Simulation summary

* RuSi in Pm$\bar{3}$m, migration of the Fe interstitial: r²SCAN net Bader charge of the Fe atom in the transition state -0.67 e, μ(Fe) at the transition state 0.97 μB, defect relaxation volume in the saddle-point configuration 20.7 Å^3, closest Fe-Si contact in the saddle-point configuration 1.99 Å, closest Fe-Ru contact in the saddle-point configuration 2.13 Å
* Ni$_{2}$Si in Pnma, added Fe atom, on a Ni site, having kicked out the Ni atom: r²SCAN Bader charge on Fe 0.33 e, Fe site moment, m(Fe) 2.25 μB, V$_{rel}$ 19.3 Å^3, shortest Fe-Si interatomic distance 2.36 Å, shortest Fe-Ni interatomic distance 2.61 Å